HSE06 hybrid DFT gives Cu2CdGeTe2S2 (C2) a computed E_g^dir of 1.05 eV and a computed electronic band gap E_g with SOC included of 0.96 eV. r²SCAN+rVV10 predicts that (NO2)8Pt(AsF6)7F6 (P-1) has a modulus of rigidity of 12 GPa and a modulus of elasticity of 30 GPa. r2SCAN meta-GGA gives SrZn2As2 (P-3m1) a high-frequency dielectric constant ε_∞ (r2SCAN) of 10.72. r2SCAN meta-GGA predicts that MnPt4Cu3 (R-3m) has a computed VBM–CBM gap of 0.00 eV. r²SCAN+U gives BaNi2F6 (P-31m) a modulus of rigidity of 24 GPa and a modulus of elasticity of 64 GPa. r²SCAN+rVV10 gives the MgHg4S5 (001) surface (I-4m2) (remark: may be polar) a specific surface energy of 1.49 J/m^2. r2SCAN meta-GGA gives Mg7Al22O40 (Cm) a ρ of 3.60 g/cm³, an energy relative to competing phases of 32 meV/atom and a cohesion energy of 6.20 eV atom⁻¹. vdW-DF3-opt2 gives Bi3InTe4 (R-3m) a volume per atom of 33.5 Å^3/atom. r²SCAN+rVV10 gives the (0001) surface of Pt2In3 (P-3m1) a specific surface energy of 1.26 J/m^2. r2SCAN meta-GGA predicts that the Zr2Ni2In (221) surface (P4/mbm) (NM calculation) has a specific surface energy of 1.89 J/m^2. HSE06 hybrid DFT predicts that CdMnSnO4 (P4_122) has a magnetization M of 0.00 μB/atom. r2SCAN meta-GGA predicts that HoCoGe (Pnma) has a current spin polarisation (positive for majority spin) of 0.00 %, a minimum plasma frequency over all directions of 1.74 eV, a maximum plasma frequency over all directions of 2.53 eV, a resistivity scaling figure of merit ρ_0 × λ of 22.1 10⁻¹⁶ Ω m², a ρλ along the best axis of 16.2 10⁻¹⁶ Ω m² and a resistivity times electron mean free path along the axis where the product is largest of 29.5 10⁻¹⁶ Ω m². DFT-LDA gives the Ti2Ta3Mo4 (219) surface (I4/mmm) a work function of 4.21 eV. r2SCAN meta-GGA gives ScZn11Al (Imm2) an E_form of -0.16 eV atom⁻¹. r2SCAN meta-GGA gives CuAu-I-type platinum manganese an E_form of -0.76 eV atom⁻¹. r2SCAN meta-GGA gives the (01-13) surface of SrInGeH (P3m1) (remark: may be polar) a specific surface energy of 0.75 J/m^2. r²SCAN+rVV10 gives the CrCd4In7Sn4As16 (103) surface (I-4) a specific surface energy of 0.78 J/m^2. r2SCAN meta-GGA predicts that Co7Pd24As (Pm-3m) has an E_form of -0.02 eV atom⁻¹. r2SCAN meta-GGA predicts that a neutral O vacancy (V_O) in PZT 40/60 (Pmm2) (O-rich conditions) has an energy of formation of 4.87 eV. band alignment (HSE06, as a correction to r²SCAN+rVV10) gives the magnesium hafnate (0001) surface (R-3) (against: TiO2) (remark: about 1.5 eV less on a face of like energy) a HSE06 conduction band minimum of the most stable surface referenced to the rutile TiO2 CBM of 4.96 eV. G0W0 with spin-orbit coupling gives Mg2Ga2O5 (Ima2) a computed VBM–CBM gap of 4.68 eV. r2SCAN meta-GGA gives the La3Rh2 (10-11) surface (R-3) a specific surface energy of 0.76 J/m^2. r²SCAN+U gives TiSn2O6 (P42/mnm) a crystal elongation from the Wulff construction of 1.39, a flatness of the Wulff construction of 1, a fractional area of the dominant set of symmetry-equivalent faces on the Wulff polyhedron of 48 %, a weighted surface energy of the Wulff shape of 1.27 J/m^2, a formation energy ΔE_f for a 5 nm crystallite of -2.263 eV atom⁻¹ and a Wulff shape sphericity Ψ of 0.90. r2SCAN meta-GGA predicts that the (10-1) surface of Sr4TiN4 (P-1) has a specific surface energy of 0.79 J/m^2. r²SCANh gives Y3NTe3 (P2_1/c) (elements: metals) (remark: another defect is cheaper) a lowest antisite pair formation energy of 5.79 eV. r2SCAN meta-GGA gives the (510) surface of Zr5N2 (C2/c) a specific surface energy of 1.86 J/m^2. r2SCAN meta-GGA gives Hf3ZrO8 (P-1) a position of the hole polaron level relative to the valence band edge of 1.28 eV and an E_ST (hole) of 0.387 eV. r2SCAN meta-GGA gives TaMnB3 (Cmcm) a maximum local magnetic moment of 2.25 Bohr magnetons, a saturation magnetization of 0.00 T, an absolute spin polarisation at the Fermi level of 0.00 % and a min(E_non-FM) − E_FM of -13 meV per magnetic atom. r2SCAN meta-GGA gives La5GeSe4 (I4/m) a volume per atom of 29.1 Å^3/atom. r²SCAN+U predicts that the perovskite DyVO3 (121) surface (on: anion) has an energy of adsorption E_ad of H bound to an anion of -0.19 eV. r2SCAN meta-GGA gives L12 YPd3 (Pm-3m) a modulus of rigidity of 58 GPa and a modulus of elasticity of 154 GPa. r2SCAN meta-GGA predicts that Zn4BeS5 (I-4) (anion: S) has a reaction energy for hydrolysis to H2S of -1.35 eV per H₂O.